Computed values

* ordered In₀.₅Al₀.₂₅Ga₀.₂₅P₀.₅As₀.₅ (Cmm2): DFT (r2SCAN) energy relative to the ordered P2 structure 0.095 meV atom⁻¹
* HfGe₃O₈ (P-1), P-1 order with 41% unlike pairs: PET-MAD-S 1.6+D3(BJ) (machine-learned potential) energy relative to the ordered P2 structure -2.129 meV atom⁻¹
* Hf₂ZrSnS₈ (C2/m): SevenNet-l3i5+D3(BJ) (machine-learned potential) energy relative to the ordered P2 structure -0.017 meV atom⁻¹